DFT results

| Formula | Space group | System | Method | Ionization potential (IP) [eV] |
|---|---|---|---|---|
| Cs2GeF6 | Fm-3m | (111) surface | r2SCAN meta-GGA | 8.18 |